Compound	Symmetry	Case	Functional	Remark	Result
PbSiAs2	I-42d	-	r²SCAN	-	mean atomic volume 25 Å3/atom
CsScTe2	P63/mmc, hexagonal	-	HSE	-	mean atomic volume 36 Å3/atom
Ba2Ni3P3	Immm	-	r²SCAN	doubtful	net magnetization 0.0 μB per atom
YbZnSbF	P4/nmm, tetragonal	-	SevenNet-0 (machine-learned potential)	doubtful: it relaxed to a cell whose proportions differ from the given one's by over 8%	mean atomic volume 20 Å3/atom
In4Ga2AlP7	R3m	-	PET-MAD-S 1.6 (machine-learned potential)	-	lowest ω_opt(Γ) (< 0 if imaginary) 34.74 cm⁻¹
Mn5Ge2	C2/c	-	r²SCAN	-	average Ge-site bond length (7 nearest neighbors) 2.606 Å
ordered InAs0.875Sb0.125	R3, rhombohedral	ε_[11-20] = -3%, uniaxial	GGA-PBEsol	-	mean atomic volume 26 Å3/atom
C7H9NO2Se	P1, triclinic	ε_[001] = +2.4%, uniaxial	HSE06+D3	-	mean atomic volume 10 Å3/atom